formula; space group; theory; elastic Debye temperature θ_D [K]
MoNbTaW; P4mm; DFT-PBEsol; 326.1
Ag4Ga2SiSnSr2; C2; MACE-MPA-0 (machine-learned potential); 156.6
LiO6Sc2Ta; R3; WC; 503.1
K2NaI3; Immm; DFT-PBEsol; 138.4